Calculated properties

- SiZr2 in I4/mcm, tetragonal, (101) face, outermost layer Zr, subsurface Si: DFT-r2SCAN scalar surface stress ½ Tr f (positive if tensile) 1.9 N/m
- Ga3In7 in P-1, triclinic, (1-20) face, outermost layer Ga3In7, subsurface Ga3In7: DFT-r2SCAN scalar surface stress ½ Tr f (positive if tensile) 0.6 N/m